formula & case & theory & remark & QCC C_Q for Zn-67 [MHz] & asymmetry parameter η of the electric field gradient tensor \\
\hline
InGaZnO4 quenched into the amorphous state at 270 K ps⁻¹ & Zn atom (bonded to 4 O; 3.68 Å from the defect) at an O vacancy holding one H (charge -1; as H on metal; the missing O was bonded to 2 In and 2 Ga; nearest metals Ga at 2.1 Å, In at 2.4 Å, Ga at 2.4 Å, In at 2.8 Å and In at 3.2 Å) & r2SCAN & such values missed their lab check; a learned potential made the glass; it may ionize in a larger cell; metals trap two of the electrons, and in HSE06 such forms are almost never as stable as charge +1; includes a lasting rearrangement of the glass & 16.3 & 0.42 \\